| Compound | System | Theory | Remark | Result |
|---|---|---|---|---|
| gaseous Ir(allyl) | name: (allyl)iridium | binary-encounter-Bethe (BEB) theory on G0W0 levels//ωB97X-D3(BJ) | not checked against measurements | peak total electron-impact ionization cross section 18.2 Å²; electron energy at the peak of the ionization cross section 65 eV |
| gaseous GeF(NH2)3 | name: triaminofluorogermane | binary-encounter-Bethe (BEB) theory on Hartree-Fock orbitals with an ωB97M-V threshold | this method missed its lab check | peak total electron-impact ionization cross section 11.4 Å² |